Calculated properties

| compound | symmetry | system | functional | density of states within about 0.4 eV of the Fermi level [states/eV per atom] |
|---|---|---|---|---|
| Ca₃Au₉Sn₂ | C2/m, monoclinic | Zr_Ca defect (18-fold site), on 1 of 6 sublattice sites | SG4 | 0.418 |